Calculated properties

Task: estimate the r2SCAN result for CdP4 (P21/c, monoclinic).
Answer: average Bader volume per Cd atom 18.7 Å3 and average Bader volume per P atom 21.2 Å3

Task: estimate the r2SCAN result for Zr4NbPd3 (P4/mmm, tetragonal).
Answer: average Bader volume per Zr atom 15.4 Å3, average Bader volume per Nb atom 22.3 Å3 and average Bader volume per Pd atom 22.6 Å3